Calculated properties

Task: estimate the GGA-PBEsol result for the ordered In0.5Ga0.5N (110) surface (space group I-42d) (3.4 Å slab) (remark: doubtful: it includes the strain energy of another functional's geometry).
Answer: surface energy σ 1.35 J/m2

As measured, Al (Fm-3m) has a mean surface energy of 0.98 J/m² (solid-vapor surface).
Task: estimate the GGA-PBEsol result for the aluminum (110) surface (space group Fm-3m) (8.5 Å slab).
Answer: surface energy σ 1.18 J/m2

Q: What does DFT-LDA give for the silver subfluoride (10-10) surface (space group P-3m1) (10.0 Å slab)?
A: The surface energy σ is 0.92 J/m2.

Experiment gives SiO2 (amorphous) a mean surface energy of 0.259 J/m² (296 K, heat of solution).
Task: estimate the GGA-PBEsol result for the silica (100) surface (space group Pna2_1) (12.7 Å slab).
Answer: surface energy σ 2.04 J/m2

Q: What does GGA-PBE give for the nickel disilicide (110) surface (space group Fm-3m) (9.6 Å slab)?
A: The surface energy σ is 1.14 J/m2.

Q: What does GGA-PBE give for the (0001) surface of ScZn3 (space group P63/mmc) (6.5 Å film) (remark: doubtful: it includes the strain energy of another functional's geometry)?
A: The surface energy σ is 1.03 J/m2.

Q: What does GGA-PBE give for the fluorite-type cobalt disilicide (110) surface (space group Fm-3m) (9.4 Å slab) (remark: doubtful: it includes the strain energy of another functional's geometry)?
A: The surface energy σ is 1.70 J/m2.

Task: estimate the GGA-PBE result for the B2 CoFe (110) surface (space group Pm-3m) (12.1 Å slab).
Answer: surface energy σ 2.30 J/m2

Task: estimate the rev-vdW-DF2 result for the Al1 In1 O3 (11-20) surface (space group R3c) (10.3 Å slab) (remark: doubtful: it includes the strain energy of another functional's geometry).
Answer: surface energy σ 1.50 J/m2

Task: estimate the SCAN result for the (001) face of hübnerite (manganese tungstate) (10.0 Å slab) (remark: doubtful: it includes the strain energy of another functional's geometry).
Answer: surface energy σ 1.15 J/m2

Task: estimate the WC result for the Ag1 Li1 Mg2 (110) surface (space group Fm-3m) (9.4 Å slab) (remark: doubtful: it includes the strain energy of another functional's geometry).
Answer: surface energy σ 0.88 J/m2

Task: estimate the GGA-PBE result for the In1 N3 Sc1 Y1 (010) surface (space group Imm2) (4.7 Å slab).
Answer: surface energy σ 0.83 J/m2